First-principles data

LDA predicts that SnGeTe2 (space group No. 160) has a density of states within about 0.2 eV of the Fermi level of 0.100 states/eV per atom.

HISS predicts that a neutral I-on-Cu antisite in a sheet of CuI (36-atom cell) (remark: doubtful: a label or description may not fit the structure that was computed) has an electron affinity of 5.92 eV.

r2SCAN gives TlAsTe2(11-20) (space group No. 160) (8.3 Å thin film) an electron affinity of 3.80 eV.

r2SCAN gives Ta5Ni8(10-11) (space group No. 166) (8.1 Å thin film) a density of states within about 0.2 eV of the Fermi level of 1.004 states/eV per atom.

r²SCAN+D3(BJ) gives Ti5Zn2Al(100) (space group No. 139) (5.9 Å thin film) a work function of 3.84 eV.

LDA gives SnGe2(110) (space group No. 63) (8.2 Å thick hydrogen-passivated film) an electron affinity of 3.80 eV.

rMS-RPBEl gives Ti7FeIn4N4 (space group No. 187) (dopants on mutually distant sites) (remark: doubtful: it includes the strain energy of another functional's geometry) an interaction energy of the pair (negative for attraction) of -0.085 eV.

PBEsol predicts that La6As2S (space group No. 12) has a density of states within about 0.4 eV of the Fermi level of 1.019 states/eV per atom, a shear modulus (Hill average) of 22.62 GPa, a Young's modulus (Hill average) of 58.82 GPa, a highest zone-centre vibration of the computed cell of 300.8 cm⁻¹, a Poisson's ratio (Hill average) of 0.300 and a longitudinal speed of sound in a polycrystal of 3.492 km/s.

HSEsol predicts that a sheet of PdSnSe4 has a theoretical widest gap near the Fermi level of 1.186 eV and a theoretical gap between filled and empty levels of 1.186 eV.

r2SCAN gives Pb substituting for Zr (site 1 of 4) in HfZr4MoN6 (space group No. 156) (1 of 16 replaced) a substitution energy of 5.91 eV.

MS0 gives Ag2GeTe3 (space group No. 44) a density of states within about 0.2 eV of the Fermi level of 0.184 states/eV per atom.

r²SCAN-L predicts that Nb substituting for Si (6-fold site) in BaSi4O9 (space group P-6c2) (1 in 8) has a theoretical widest gap near the Fermi level of 3.438 eV and a theoretical gap between filled and empty levels of 0.000 eV.

HSE06 gives a neutral O interstitial in Al7As5Sb2 (space group I-4m2) (28-atom cell, from the pure elements) (remark: doubtful: it includes the strain energy of another functional's geometry) a defect formation energy of -1.88 eV.

r2SCAN gives Sr2Au3Ag (space group No. 69) a volume of 25.6 Å³ per atom.

HSE06 gives La substituting for Hf (site 3 of 3) in Hf3TiO8 (space group No. 6) (1 of 12 replaced) a lattice constant a of 5.560 Å, a lattice constant b of 3.520 Å, a lattice constant c of 6.475 Å, a mean distance from the doped site to its 9 nearest neighbours of 2.503 Å and a change in volume per atom of 8.526 %.

GFN1-xTB (tight binding) gives In6P4SbAs (space group No. 6) a volume of 27.9 Å³ per atom.

r2SCAN gives Sr4Cu3Ga (space group No. 25) a lattice constant a of 4.441 Å, a lattice constant b of 4.589 Å and a lattice constant c of 11.37 Å.

r²SCAN+rVV10 predicts that a free-standing 2D crystal of 2H-WTe2 (3 layers thick) has an ionization potential of 4.83 eV.

HSE06 predicts that ZrOsAs(10-10) (space group No. 189) (17.0 Å thin film) (remark: doubtful: it includes the strain energy of another functional's geometry) has a surface energy of 2.26 J/m².

r2SCAN gives Cs4RhO4(010) (space group No. 12) (9.9 Å thin film) a surface energy of 0.48 J/m².

r²SCAN+D3(BJ) gives Be2Zr (space group P6/mmm) an energy of formation of -0.18 eV per atom.

PBEsol predicts that N substituting for O (site 3 of 4) in β-Gd2Mo3O12 (space group No. 113) (1 of 24 replaced) has a net spin moment of the cell of 29 μB and a largest spin moment on one atom of 6.861 μB.

r2SCAN gives a thin film exposing the (100) face of MgSnP (ca. 9 Å thick, in the ordered crystal's own setting) a work function of 3.60 eV.

LDA predicts that SrAgZn (space group No. 189) has a density of states within about 0.4 eV of the Fermi level of 0.620 states/eV per atom.

r²SCAN+SOC gives the (100) surface of Ga5NAs4 (space group Imm2) (3.8 Å film) (remark: doubtful: it includes the strain energy of another functional's geometry) a surface energy of 0.48 J/m².

PBEsol predicts that Ti2Ni3 (space group No. 63) has a density of states within about 0.4 eV of the Fermi level of 0.801 states/eV per atom, a shear modulus (Hill average) of 56.77 GPa, a Young's modulus (Hill average) of 154.3 GPa and a Poisson's ratio (Hill average) of 0.359.

r²SCAN-L gives Bi substituting for Te (site 1 of 4) in PtSTe (space group No. 6) (1 of 8 replaced) (remark: doubtful: it includes the strain energy of another functional's geometry) a substitution energy of 0.06 eV.

optPBE-vdW predicts that YTe2(100) (space group No. 129) (6.6 Å thin film) has a density of states within about 0.2 eV of the Fermi level of 0.799 states/eV per atom.

Experimentally, Al0.25Ga0.75N (alloy) has an optical gap of 4.2 eV (film, nanostructure, 10 K, approximate absorption edge, waveguide layer in GaN quantum dot heterostructure, photoluminescence excitation). BEEF-vdW predicts that In substituting for Al in Ga3AlN4 (space group No. 42) (1 of 4 replaced) has a theoretical widest gap near the Fermi level of 1.758 eV and a theoretical gap between filled and empty levels of 1.758 eV.

PBEsol gives WNi14Ga (space group No. 123) a density of states within about 0.4 eV of the Fermi level of 1.367 states/eV per atom, a spin polarisation near the Fermi level of -32.57 % and a largest spin moment on one atom of 0.679 μB.

TASK predicts that the (11-20) surface of KZnP (space group P-6m2) (12.1 Å film) has an ionization potential of 3.50 eV.

GFN1-xTB (tight binding) predicts that In substituting for Mo (site 2 of 2) in Mo2Si5C7 (space group No. 160) (doped with 12.5% indium) has a density of states within about 0.4 eV of the Fermi level of 0.274 states/eV per atom.